Simulation summary

transition-state theory on ωB97M-V//r2SCAN+rVV10 predicts that methoxo(methyl)bis(methylcyclopentadienyl)hafnium adsorbed on a full inhibitor layer of butylphosphonic acid (bound by BuPO3H2 + OH* → PC4H10O3* + H2O; 3.4 per nm²) on amorphous SiO₂ surface with an OH density of 4.1 nm⁻² (1.45 nm² cell) (remark: not checked against measurements; one patch of a glass that a learned potential made; the slab has a lower form; with estimated vibrations) has an Arrhenius activation energy Ea,des for desorption of the intact molecule, T = 250 °C of 0.94 eV, a log10 of the first-order rate constant for molecular desorption in s⁻¹ at 150 °C of 7.6, a log10 of the first-order rate constant for molecular desorption in s⁻¹ at 250 °C of 9.7 and a log10 of the first-order rate constant for molecular desorption in s⁻¹ at 350 °C of 11.2.
transition-state theory on HSE06-D3(BJ)//r2SCAN+rVV10 predicts that RuO4 adsorbed on a full inhibitor layer of HCOOH (bound by HCOOH + NH2* → CHO2* + NH3; 4.3 per nm²) on NH₂/NH-terminated amorphous Si₃N₄ (4.3 NH₂/nm², 4.3 NH/nm²) (1.16 nm² cell) (remark: not checked against measurements; one patch of a glass that a learned potential made; the slab has a lower form; with estimated vibrations) has an Arrhenius activation energy Ea,des for desorption of the intact molecule, T = 250 °C of 0.40 eV, a log10 of the first-order rate constant for molecular desorption in s⁻¹ at 150 °C of 10.6, a log10 of the first-order rate constant for molecular desorption in s⁻¹ at 250 °C of 11.5 and a log10 of the first-order rate constant for molecular desorption in s⁻¹ at 350 °C of 12.1.